Computed values

1. Ba₄PdPt₃Si₄ [No. 187]: r²SCAN mean energy for a set of vacant lattice sites 1.18 eV
2. Al₆MgZr₇ [No. 187]: r²SCAN mean energy for a set of vacant lattice sites 2.12 eV
3. BaRhSb [P213]: r²SCAN mean energy for a set of vacant lattice sites 1.83 eV
4. ordered IrGa₀.₅Al₀.₅ [No. 225]: r²SCAN mean energy for a set of vacant lattice sites -0.48 eV
5. Zr5TaNi6 [Amm2]: r²SCAN mean energy for a set of vacant lattice sites 2.09 eV
6. Ge₂Pt [No. 225]: r²SCAN mean energy for a set of vacant lattice sites 0.49 eV
7. L12 Ir₃Sc [No. 221]: r²SCAN mean energy for a set of vacant lattice sites 2.00 eV
8. Co₄Fe₃Mn [No. 166]: r²SCAN mean energy for a set of vacant lattice sites 1.58 eV